Computed values

formula; symmetry; case; theory; result
MgCu6Al; Amm2; -; DFT (r2SCAN); "lattice parameter a 4.250 Å; b-axis length 5.201 Å; lattice constant c 9.016 Å; ρ_calc 7.208 g cm⁻³; average nearest-neighbor distance 2.563 Å; mean separation ⟨d⟩ between magnesium and its 12 closest neighbors 2.616 Å"
Ga6As5Sb; Pm; gallium-site aluminum (AlGa) (site 2 of 6), substitution level 1/24; hybrid DFT (HSE06); "lattice parameter a 7.057 Å; b-axis length 4.074 Å; lattice constant c 9.976 Å; average of the 4 shortest interatomic distances from the doping site 2.473 Å; volume change per atom -0.004 %"